Within SevenNet-0+D3(BJ) (machine-learned potential), Ga₂InAs₃ in Imm2, orthorhombic is found to have a cell volume per atom of 24.6 Å3/atom.
Within LDA, the (11-20) surface of TiAl in P-6m2 (8.6 Å film) is found to have a work function Φ of 3.59 eV.
Within PBE, Ni₂Fe₃(100) in C2/m, monoclinic (11.6 Å film) is found to have a work function Φ of 4.60 eV.
Within vdW-DF-C09, MgZn4SSe4 in R3m is found to have a hole effective mass m_h* harmonically averaged over directions of 0.316 mₑ.
rock-salt zirconium(III) nitride(001) in Fm-3m, cubic (11.4 Å film) was studied in PBE (remark: doubtful: it includes the strain energy of another functional's geometry), where its γ_surf equals 1.30 J/m2.
Within PBEsol, a neutral Si vacancy defect (next to 3 Ge and 1 Si) in ordered Ge₀.₂₅Si₀.₇₅ in R3m, rhombohedral (28-atom cell) is found to have a calculated widest gap in the density of states around E_F of 0.280 eV and a calculated ε(lowest unoccupied) − ε(highest occupied) of 0.000 eV.
Within PBE, NiMo(001) in P4/nmm, tetragonal (10.9 Å film) is found to have a γ_surf of 3.51 J/m2.
Within PET-MAD-S 1.6 (machine-learned potential), Sc3Pb in I4/mmm is found to have a formation enthalpy of -0.36 eV atom⁻¹.
YScGa2O6 in R3 was studied in r²SCAN, where its bulk elastic modulus equals 187 GPa.
Neutral interstitial In in AgInS₂ (silver indium disulfide) in Fdd2, orthorhombic (under -1% of biaxial strain in the (110) plane, 32-atom cell, from the pure elements) was studied in PET-MAD-S 1.6 (machine-learned potential), where its ΔE_f equals 1.83 eV.
Within r²SCAN, Co₂Hf₃Ge₃(001) in Cmcm, orthorhombic (6.6 Å film) is found to have a DOS within ~0.2 eV of E_F of 0.909 states/eV per atom.
Within r2SCANh, Ge₂BiSbTe₄Se in Cm, monoclinic (remark: doubtful: it includes the strain energy of another functional's geometry) is found to have a formation energy referenced to the Cm phases of Ge₂BiSbTe₅ and Ge₂BiSbSe₅ of -0.852 meV/atom.